DFT results

## hexagonal Lu3NiGa5 (P-62m), -1% uniaxial strain along [0001]
DFT (PBE) results
average volume per atom: 18.4 Å³ per atom